Simulation summary

At the DFT-PBE level, WMo3O12 (Pm) (remark: doubtful: it includes the strain energy of another functional's geometry) shows a formation energy of -1.91 eV/atom.

According to DFT-PBEsol, orthorhombic Na3TaNb2O9 (Amm2) has a formation energy of -2.63 eV/atom.

According to DFT (r2SCAN), SiGe (I-4m2) (remark: doubtful: it includes the strain energy of another functional's geometry) has a formation energy of 0.45 eV/atom.

According to PET-OMat-S (machine-learned potential), monoclinic OsIrS4 (P2/m) (remark: doubtful: it includes the strain energy of another functional's geometry) has a formation energy of -0.13 eV/atom.

At the MACE-MPA-0 (machine-learned potential) level, tetragonal HfZr2CrN4 (P4mm) (remark: not the ground state) shows a formation energy of -1.42 eV/atom.

According to DFT (r2SCAN), trigonal GeGa3SbSe7 (P3m1) (remark: doubtful: it includes the strain energy of another functional's geometry) has a formation energy of -0.37 eV/atom.

According to SevenNet-0+D3(BJ) (machine-learned potential), Sc2Sb2Se3Te3 (Cm) has a formation energy of -0.81 eV/atom.

According to PBEsol+D3(BJ), rhombohedral AlBP2 (R3m) has a formation energy of -0.18 eV/atom.

According to DFT (LDA), trigonal Ca2SbCl (P3m1) (remark: doubtful: it includes the strain energy of another functional's geometry) has a formation energy of -1.58 eV/atom.

At the SevenNet-0 (machine-learned potential) level, trigonal HfSn2SiO8 (P3m1) shows a formation energy of -2.16 eV/atom.

At the DFT-PBE level, RuPtGeSi (P21) shows a formation energy of -0.38 eV/atom.

At the DFT-PBE level, SrZrPd4Si4 (P4mm) shows a formation energy of -0.70 eV/atom.

At the DFT (LDA) level, ZrTa6C7 (R-3m) (remark: doubtful: it includes the strain energy of another functional's geometry) shows a formation energy of -0.79 eV/atom.

According to SevenNet-0 (machine-learned potential), cubic ordered Ba0.5Ca0.5SnO3 (Fm-3m) has a formation energy of -2.16 eV/atom.

At the PET-OMat-S (machine-learned potential) level, trigonal AuBiSe2 (P3m1) (remark: doubtful: it includes the strain energy of another functional's geometry) shows a formation energy of -0.03 eV/atom.

According to DFT (r2SCAN), trigonal ordered NbS0.5Se1.5 (P3m1) (remark: doubtful: it includes the strain energy of another functional's geometry) has a formation energy of -0.99 eV/atom.